Task: estimate the r²SCAN result for Hf<sub>3</sub>MgN (Cmcm, orthorhombic).
Answer: electrons per atom (filled shells, Hf 5d) 3.0, band centre from the Fermi level (filled shells, Hf 5d) -1.92 eV, electrons per atom (filled shells, N 2p) 4.1 and band centre from the Fermi level (filled shells, N 2p) -5.40 eV

Q: What does r²SCAN give for Th2Zn (I4/mcm)?
A: The electrons per atom (filled shells, Th 6d) is 3.2, the band centre from the Fermi level (filled shells, Th 6d) is -1.36 eV, the electrons per atom (filled shells, Th 5f) is 0.4, the band centre from the Fermi level (filled shells, Th 5f) is -0.80 eV, the electrons per atom (filled shells, Zn 3d) is 9.9 and the band centre from the Fermi level (filled shells, Zn 3d) is -7.16 eV.